crystal; symmetry; system; theory; remark; result
hydroxylated wurtzite ZnO(0001), with 5.6 bridging OH per nm², after replacing 5.5 OH per nm² by Br; -; removal of one surface atom as ZnBr2(g), 1.08 nm² cell; r²SCAN+rVV10; "not checked against measurements; an upper bound; the polar slab has an unscreened field"; removal energy (at the easiest site found, with any ligands taken from the surface) 3.88 eV
single Zr atom on freestanding monolayer 1H-TaS2 with a V_Ta defect; -; relaxed adsorbed position, 47 atoms per periodic cell of the sheet; rev-vdW-DF2; -; work function (on the atom's side) 5.01 eV
Si0.5Ge0.5(100)-(2×1), with one Cl on each dimer atom; -; reaction SiH3Me → SiH2Me* + H* (SiH3Me = methylsilane), 1.22 nm² cell, gas at 10 Pa; transition-state theory on HSE06-D3(BJ)//r²SCAN+rVV10; "r2SCAN+rVV10 missed its lab check on sticking probabilities; one random arrangement of the alloy; the product can fall back, so it assumes a further step that takes 1 s; with estimated vibrations"; "log10 of the net rate per site in s⁻¹, ignoring competing reactions (150 °C) -18.2; log10 of the net rate per site in s⁻¹, ignoring competing reactions (250 °C) -15.4; log10 of the net rate per site in s⁻¹, ignoring competing reactions (350 °C) -14.9; log10 of the net rate per site in s⁻¹, ignoring competing reactions (450 °C) -14.5"
diamond-cubic Ge; Fd-3m; B on Ge's site next to Sn on Ge's site, at the measured lattice, charge -1, C3v symmetry, local vibrational mode: the highest of 2, 2-fold degenerate; hybrid DFT (HSE06); -; harmonic wavenumber (64-site cell, one k-point) 585 cm-1
amorphous Al2O3 with 7.2 OH per 100 Å² of surface; -; "MoOCl4 adsorbed on a full inhibitor layer of ethanol (bound by EtOH + OH* → C2H5O* + H2O; 5.4 per nm²), cell footprint 1.11 nm²"; rev-vdW-DF2//r²SCAN+rVV10; "not checked against measurements; one patch of a glass that a learned potential made; the slab has a lower form"; molecular adsorption energy (negative if bound) -0.49 eV
GaAs; F-43m; interstitial Cu at the Ga core of the 90° Shockley partial, Burgers vector 1/6⟨112⟩, line along ⟨110⟩, glide plane (111), core structure: glide set, with the double-period reconstruction, one defect per 16.0 Å of line; DFT (r2SCAN); "this method missed its lab check in Si; includes the potential of a charged line, which depends on the cell"; "binding energy to the dislocation (positive if they attract, Fermi level 0.21 eV above the valence band) 0.98 eV; binding energy to the dislocation (positive if they attract, Fermi level 0.82 eV above the valence band) 0.98 eV"
La5Ru3Al2; I213; DFT-r2SCAN optimised crystal structure; HSE06 + Boltzmann transport with a constant mean free path; the same calculation in r2SCAN missed its lab check; ordinary weak-field Hall coefficient at 295 K (negative if electron-like) 3.72 ×10⁻¹⁰ m³/C
amorphous In-Ga-Zn-O (In:Ga:Zn = 1:2:1); -; "O atom (bonded to 2 In and 1 Ga; to 1 In and 2 Ga without the defect; 1.98 Å from the defect) at an O vacancy (charge +2; the missing O was bonded to 1 In and 2 Ga; nearest metals In at 1.8 Å, Ga at 1.9 Å, Ga at 2.2 Å, Ga at 3.5 Å and Zn at 3.7 Å)"; DFT (r2SCAN); "not checked against measurements; a learned potential made the glass; includes a lasting rearrangement of the glass; without the cell's charged background, about 0.2 eV higher per unit of positive charge; with the core hole its sign may differ"; "initial-state O 1s binding-energy shift (relative to its element's mean in the defect-free film) 0.23 eV; initial-state O 1s binding-energy shift (relative to the same atom without the defect) 0.03 eV"
the reaction cyclo[C(C(C)(CH3))CCC(C)CHCH]* → CH3C(C)C(CC)CHCHCC* on Ru(0001); -; -; r²SCAN+rVV10//rev-vdW-DF2; not checked against measurements; reaction energy (each species adsorbed separately) -0.28 eV
LaIrAs; I41md; r2SCAN structure; hybrid DFT (HSE06); -; mean Fermi velocity 5.14 ×10⁵ m/s
H substituting for one Mo atom at a depth of 1.1 Å in Si-terminated tetragonal MoSi2(112); -; H sits at the side of the vacancy, whose formation is included; rev-vdW-DF2; metastable, as the impurity lies lower away from the site; "height of H above the clean surface's top atoms 0.63 Å; displacement of H from the lattice site 2.36 Å; distance from H to the nearest Si 1.50 Å; Bader charge of H -0.57 e; largest displacement of a host atom 0.41 Å"
amorphous Al2O3/amorphous In3GaZn2O8 heterostructure; -; "Zn atom (bonded to 4 O at 1.92 to 2.02 Å; 2.5 Å from the defect's centre; 0.4 Å into the amorphous In3GaZn2O8 from the interface) at an O vacancy with added NH (charge +3; spin moment 1 μB; 1.0 Å into the amorphous In3GaZn2O8 from the interface) in a stack"; hybrid DFT (HSE06); "one small model of the interface; includes a wider rearrangement of the stack; atoms move off their sites"; intrinsic-atomic-orbital (IAO) charge of Zn (ground state) 1.56 e